Calculated properties

the gas-phase dissociative ionization e⁻ + AsH2(SMe) → AsH2 + SMe⁺ + 2 e⁻
functional: B2GP-PLYP-D3(BJ)//ωB97X-D3(BJ)
remark: not checked against measurements
thermochemical threshold energy at 0 K: 11.54 eV

a-HfO2 with an areal fluorine density of 6.7×10¹⁴ cm⁻², reaction Hf(Me2amd)3* + F* → Hf vacancy + HfF(Me2amd)3(g) (Me2amd = N,N'-dimethylacetamidinate) at a top Hf atom (originally bonded to 5 F and 1 O), 1.19 nm² surface cell
functional: r2SCAN+rVV10
remark: not checked against measurements; a state may be metastable; crowded by its periodic images; one patch of a glass that a learned potential made; the surface is metastable, as it has a lower form
desorption energy of the etch product: 5.08 eV